Calculated properties

Compound, Space group, Method, Formation energy by a learned potential [eV per atom], Height above the mixture of other formulas by a learned potential [meV per atom], Pressure by a learned potential at DFT's cell [GPa]
Co7Fe9, "Pm-3m, #221", the learned potential PET-OMATPES (at r2SCAN's structures), -0.201, -1, 0.6